Calculated properties

Ca₂NiAu₃Ga₄ [P4̄m2] by HISS → theoretical band gap 0.0 eV